formula; space group; system; theory; remark; work function [eV]
monoclinic Ni3Pd; C2/m, no. 12; (010) facet, 7.7 Å thick film; PBEsol; -; 4.7
rhombohedral Cu6Pt; R-3m, no. 166; (10-11) facet, 3.5 Å thick film; r2SCAN+D3(BJ); -; 4.5
tetragonal PtCoZr4; P4/mcc, no. 124; (101) facet, 8.3 Å thick film; r2SCAN; -; 3.6
SnPd2Y; -; (110) film, ≈7-Å-thick layer; r2SCAN; -; 3.6
Hf2NbC3; I4/mmm; (001) surface, 6.8 Å film; MVS; doubtful; 3.4
tetragonal Ni2SrSi2; I4/mmm, no. 139; (101) facet, 3.7 Å thick film; r2SCAN; -; 4.5
tetragonal ScAsTe; P4/nmm, no. 129; (100) facet, 9.7 Å thick film; r2SCAN; -; 4.8
Mg3Y2Au4; P-3m1; (10-10) surface, 8.2 Å film; HSE06; doubtful: the cells may differ in a second way, such as a distortion that only some of them made, so their differences needn't come from the stated change; 3.4
orthorhombic AgAu2; Pnma, no. 62; (100) facet, 8.7 Å thick film; HISS; doubtful: the k-mesh, or the interpolation on it, may be too coarse; 4.5
trigonal CuNiCo4; P3m1, no. 156; (11-20) facet, 7.4 Å thick film; SOGGA; -; 4.4
Co9WTa2; -; (0001) film, film thickness ~12 Å, {111}-oriented with respect to the parent cubic axes, Ru in place of the outermost Co; PBEsol; -; 5.3
monoclinic Ag2Te2Se; C2/m, no. 12; (001) facet, 17.1 Å thick film; PBEsol; -; 5.3
rhombohedral AlCu2PtSc4; R-3m, no. 166; (11-20) facet, 4.6 Å thick film; r2SCAN; -; 3.4
BaSr3Pd; I4mm; (100) surface, 9.1 Å film; r2SCAN; -; 2.5
PdCo3; -; (0001) film, thickness ~8 Å, Ni replacing the outermost Pd atoms; HSE06; -; 4.4
orthorhombic NiAsS; Pca2_1, no. 29; (100) facet, 11.2 Å thick film; PBEsol; -; 5.0